Calculated properties

Ir4AgRh2 (No. 38) / DFT-LDA (remark: doubtful: it includes the strain energy of another functional's geometry) / energy of mixing from Ir4Rh3 and Ir4Ag3 in the I4/mmm structure: 114.6 meV/atom